First-principles data

r2SCAN meta-GGA gives VCrRuSi in F-43m an interband part of Im ε(ω) at a photon energy of 3 eV of 30 and an interband part of Im ε(ω) at a photon energy of 5 eV of 12.

r2SCAN meta-GGA gives LiRh2Ga in Fm-3m a number of 4d electrons per rhodium atom in filled states of 8.5, an occupied Rh 4d band centre relative to E_F of -1.90 eV, a number of 4s electrons per gallium atom in filled states of 1.1, an occupied Ga 4s band centre relative to E_F of -6.88 eV, a number of 4p electrons per gallium atom in filled states of 2.1 and an occupied Ga 4p band centre relative to E_F of -3.15 eV.